Computed values

tetragonal Li2MgGeTe4 in I-4, iodine dopant on a tellurium site (I(Te)), 1 out of 16 / GGA-PBEsol (remark: doubtful) / total magnetic moment per cell 0.078 μ_B / largest local spin magnetic moment μ_spin 0.014 μ_B
orthorhombic ScZrZn2 in Cmcm / r²SCAN / E_f -0.36 eV/atom
Sr2CN2F2 in P-3m1, (11-20) surface, 8.0 Å film / HISS / computed minimum vertical band gap 4.274 eV
Mg2CdZnO4 in P3m1 / GGA-PBEsol / E_f -1.92 eV/atom
orthorhombic GaAl4P2As3 in Imm2, (100) facet, 7.9 Å thick film / HSE12 / electron affinity (EA) 3.96 eV
monoclinic Sr2HfSnO6 in P2_1/c, neutral oxygen vacancy (V(O)) (site 2 of 3), supercell size: 40 atoms / r²SCAN / largest host-atom relaxation distance 0.403 Å
Rh3Zn2Sb in P-3m1, (11-20) surface, 4.3 Å film / r²SCAN / density of states within about 0.2 eV of the Fermi energy 0.677 states/eV per atom
monoclinic HfZrSe2Te2 in C2/m / r²SCAN+D3(BJ) / computed VBM–CBM gap 0.00 eV
rhombohedral Sc2VAlO6 in R3, germanium dopant on an aluminum site (Ge(Al)), 1 out of 4 / r²SCAN+rVV10 / ΔE_sub 4.60 eV
tetragonal Ti4WRu3 in P4/mmm, (110) facet, 4.3 Å thick film / HSE / density of states within about 0.2 eV of the Fermi energy 0.519 states/eV per atom
monoclinic Y2CrMnO6 in P2_1/c, (010) facet, 8.5 Å thick film / HSE (remark: not the ground state) / computed VBM–CBM gap 2.69 eV
tetragonal Pt6AgIn in P4/mmm / r²SCAN / density of states within about 0.4 eV of the Fermi energy 0.776 states/eV per atom
cubic Ba2LuTaO6 in Fm-3m / HISS / computed maximum bandgap in the neighbourhood of the Fermi energy 5.888 eV / computed occupied-unoccupied gap 5.888 eV
trigonal AuSnBi in P3m1, aluminum dopant on a tin site (Al(Sn)), 1 out of 9 / rMS-RPBEl (remark: doubtful: it includes the strain energy of another functional's geometry) / ΔE_sub 0.19 eV
KLiZnTe2 in C2/m / GGA-PBEsol / a-axis lattice constant 14.18 Å / unit-cell edge length b 4.384 Å / c 10.92 Å / volumetric mass density 4.235 g cm⁻³ / average distance from each atom to its closest neighbor 2.824 Å / ∠(a, c) of the conventional cell 122.1 degrees
tetragonal ScPd2Cu in I4/mmm, (100) facet, 10.1 Å thick film / r²SCAN+SOC / density of states within about 0.2 eV of the Fermi energy 0.412 states/eV per atom
tetragonal Cs2PdH4 in P4_2/mnm, neutral hydrogen vacancy (V(H)) (site 2 of 2), supercell size: 28 atoms / DD-PBE0 (remark: doubtful) / computed maximum bandgap in the neighbourhood of the Fermi energy 2.799 eV
orthorhombic YAsO in Imm2, (100) facet, 9.8 Å thick film / DFT-LDA (remark: doubtful: the cell's symmetry or starting geometry may have kept it from a lower structure) / E_surf 1.18 J/m²
monoclinic Cu2GeSe3 in Cm / r²SCAN / computed VBM–CBM gap 0.00 eV; vs expt.: Cu2GeSe3 (Imm2): band gap = 0.8 eV (thermal gap)
tetragonal Y2RuAgC in P4/mmm, zirconium dopant on an yttrium site (Zr(Y)), 1 out of 12 / optB88-vdW (remark: doubtful: it includes the strain energy of another functional's geometry) / ΔE_sub 0.43 eV
hexagonal TiNiSi in P-62m, neutral nickel vacancy (V(Ni)), supercell size: 27 atoms / HLE17 / density of states within about 0.4 eV of the Fermi energy 0.767 states/eV per atom
cubic PdCuZnAl in F-43m, (110) facet, 10.6 Å thick film / rev-vdW-DF2 / computed VBM–CBM gap 0.00 eV
Zr6NO2 in Pnnm, (001) surface, 9.7 Å film / vdW-DF2 / computed VBM–CBM gap 0.00 eV
orthorhombic YSc6N7 in Immm, arsenic dopant on a nitrogen site (As(N)) (site 4 of 4), 1 out of 14 / GGA-PBEsol / ΔE_sub 3.98 eV
rhombohedral Gd3InO6 in R-3 / HISS / computed maximum bandgap in the neighbourhood of the Fermi energy 5.746 eV / computed occupied-unoccupied gap 5.746 eV / largest local spin magnetic moment μ_spin 6.922 μ_B
SiP2, 2D sheet / HSE / computed maximum bandgap in the neighbourhood of the Fermi energy 2.326 eV / computed occupied-unoccupied gap 2.326 eV
hexagonal ZrNb5N6 in P-6m2, neutral nitrogen vacancy (V(N)) (site 3 of 3), supercell size: 48 atoms / r²SCAN / mean outward relaxation of the nearest neighbours around the defect -0.004 Å / largest host-atom relaxation distance 0.050 Å
hexagonal Ti4C2PSe in P-6m2, (11-20) facet, 6.4 Å thick film / r²SCAN / average distance from each atom to its closest neighbor 2.161 Å / height difference between the highest and lowest nuclei in the film 6.066 Å / shortest interatomic distance 2.016 Å
monoclinic Bi3AsSe2 in C2/c / r²SCAN / E_f -0.11 eV/atom
orthorhombic SnGe11 in C222 / r²SCAN / a-axis lattice constant 5.754 Å / unit-cell edge length b 17.25 Å / c 5.754 Å
TiNb in I4/mmm, neutral Ti-on-Nb antisite (site 2 of 2), 32-atom cell, Ti-rich / MS-PBEl (remark: doubtful: it includes the strain energy of another functional's geometry) / defect formation enthalpy ΔHf 0.12 eV
triclinic Na4TiO4 in P-1, neutral sodium vacancy (V(Na)) (site 2 of 4), supercell size: 36 atoms / r²SCAN / mean outward relaxation of the nearest neighbours around the defect 0.250 Å / largest host-atom relaxation distance 0.580 Å